With r2SCAN+rVV10, we obtain for one NH3 molecule in regular-density glassy SiO$_2$ (structure created by bond switching) (single-cell bottleneck in a ring containing 7 silicon and 7 oxygen atoms, center-to-nearest-atom distance 2.33 Å in the pristine glass, closest approach 1.99 Å between H and O, evaluated at the transition state) (remark: the glass is a bond-switching model) a highest harmonic normal-mode frequency of the gas species with the glass network fixed of 3650 1/cm, a 2nd highest harmonic normal-mode frequency of the gas species with the glass network fixed of 3630 1/cm, a 3rd highest harmonic frequency of the guest (host atoms fixed) of 3530 1/cm, a 4th highest harmonic frequency from the guest-only partial Hessian of 1670 1/cm, a 5th highest harmonic frequency from the guest-only partial Hessian of 1650 1/cm and a 6th highest harmonic frequency from the guest-only partial Hessian of 1160 1/cm.